Computed values

rev-vdW-DF2 + harmonic transition-state theory run on outdiffusion of carbon at the RuAl(100) surface with Al termination, initial state: most stable subsurface site down to 2.15 Å, final state: most stable surface site, 1.4 C atoms nm⁻² (remark: not checked against measurements) finished: log10 of the rate constant in s⁻¹ (200 °C) = 2.2, log10 of the rate constant in s⁻¹ (300 °C) = 4.1, log10 of the rate constant in s⁻¹ (400 °C) = 5.5
r²SCAN+rVV10 run on (101) surface of α-cristobalite SiO2 with a single-silanol density of 4.9 nm⁻², etch step (*O)3GeF + HF(g) + H2O(g) → (*O)2GeF2 + *OH + H2O(g) (HF breaking the Ge-O back bond, with H2O as the proton's relay; Ge in place of the reacting Si atom), supercell cross-section 1.63 nm² (remark: the saddle covers only a later part of the step) finished: Ge-F distance at the transition state (a bond that the reaction forms) = 1.74 Å, O-H distance at the transition state (a bond that the reaction forms, shorter of two) = 0.96 Å, O-H distance at the transition state (a bond that the reaction forms, longer of two) = 1.00 Å, F-H distance at the transition state (a bond that the reaction breaks) = 2.02 Å, O-H distance at the transition state (a bond that the reaction breaks) = 1.74 Å, Ge-O distance at the transition state (a bond that the reaction breaks) = 2.19 Å
scalar-relativistic r²SCAN run on Be–Os pair (neutral atoms, isolated), lowest-lying state found, taken as positive with the positive pole at Os finished: dipole moment (0.15 Å apart) = 0.73 D, dipole moment (0.2 Å apart) = 0.90 D, dipole moment (0.25 Å apart) = 1.10 D, dipole moment (0.3 Å apart) = 1.31 D, dipole moment (0.35 Å apart) = 1.48 D, dipole moment (0.4 Å apart) = 1.61 D
HSE06 on r²SCAN geometries run on amorphous InGaZnO4, Ga atom (neighbours O at 1.88, 1.90 and 1.90 Å; H at 1.53 Å; nearest metal Ga at 3.20 Å; 1.53 Å from the defect) at an O vacancy holding one H (charge -1; as H on metal; the missing O was bonded to 1 In, 1 Ga and 1 Zn; nearest metals In at 1.9 Å, Ga at 2.1 Å, Zn at 2.1 Å, Ga at 2.8 Å and Ga at 3.2 Å) (remark: such values missed their lab check; a learned potential made the glass; it may ionize in a larger cell; metals trap two of the electrons, and in HSE06 such forms are almost never as stable as charge +1) finished: quadrupole coupling C_Q of ⁷¹Ga = -35.5 MHz, field-gradient asymmetry η = 0.23